DFT results

Task: estimate the DFT (PBEsol) result for Al2GaCuSc3Ge2 (Amm2).
Answer: ρ(300 K) 34 micro-ohm cm

Q: What does DFT (PBEsol) give for AgTaZr (P4/nmm)?
A: The ρ(300 K) is 27 micro-ohm cm.

Q: What does r2SCAN meta-GGA give for Al7Cu (P4/mmm) (same cell size and shape as AgAl7)?
A: The ρ(300 K) is 5 micro-ohm cm.

Q: What does r2SCAN meta-GGA give for Lu2Ga (I4/mmm) (on the lattice of Y2Ga)?
A: The ρ(300 K) is 40 micro-ohm cm.

Task: estimate the DFT (PBEsol) result for AlTi3 (I4/mmm) (same cell size and shape as Ti3In).
Answer: ρ(300 K) 58 micro-ohm cm
Experimentally, unstrained AlTi3 (P63/mmc) has a resistivity of 210 μΩ cm.

Q: What does DFT (PBEsol) give for CuIrWV (Pmmm)?
A: The ρ(300 K) is 16 micro-ohm cm.

Task: estimate the DFT (PBEsol) result for Ir2Si3 (P-3m1) (on the lattice of Co2Si3).
Answer: ρ(300 K) 15 micro-ohm cm

Q: What does r2SCAN meta-GGA give for SnLaMg (P4/nmm)?
A: The ρ(300 K) is 90 micro-ohm cm.

Task: estimate the DFT (PBEsol) result for Y2AsTe (R3m).
Answer: ρ(300 K) 35 micro-ohm cm

Task: estimate the DFT (PBEsol) result for AlTaMoC (P63mc).
Answer: ρ(300 K) 18 micro-ohm cm

Task: estimate the DFT (PBEsol) result for Hf2TiN3 (I4/mmm).
Answer: ρ(300 K) 21 micro-ohm cm

Task: estimate the DFT (PBEsol) result for VNb3Ta2N6 (P-6m2).
Answer: ρ(300 K) 24 micro-ohm cm